ordered ZnSe0.25S0.75 (P-43m, cubic) by WC (remark: doubtful: it includes the strain energy of another functional's geometry) -> ΔH_mix relative to ZnS (F-43m) and ZnSe (F-43m) 7.565 meV/atom